Simulation summary

PBEsol+DMFT predicts that monoclinic Ca2NbN3 [C2/c] (biaxial ε∥ = -2%, (010) plane) has a highest long-lived on-site d-electron moment in the paramagnetic (PM) phase of 0.000 Bohr magnetons and a largest unscreened (instantaneous) d-shell local moment of 1.577 Bohr magnetons.
PBEsol+DMFT gives Al3Mo2Cu [P4/mmm] (+2% biaxial strain in the (001) plane) a highest long-lived on-site d-electron moment in the paramagnetic (PM) phase of 0.110 Bohr magnetons, a largest unscreened (instantaneous) d-shell local moment of 1.737 Bohr magnetons and a quasiparticle mass enhancement of 1.066.
PBEsol+DMFT predicts that trigonal HfSnVS6 [P312] has a highest long-lived on-site d-electron moment in the paramagnetic (PM) phase of 0.837 Bohr magnetons, a largest unscreened (instantaneous) d-shell local moment of 1.882 Bohr magnetons and a quasiparticle mass enhancement of 1.680.
PBEsol+DMFT gives IrRu4Ag3 [P3m1] (on the lattice of IrCo4Ag3) a highest long-lived on-site d-electron moment in the paramagnetic (PM) phase of 0.104 Bohr magnetons, a largest unscreened (instantaneous) d-shell local moment of 1.567 Bohr magnetons and a quasiparticle mass enhancement of 1.114.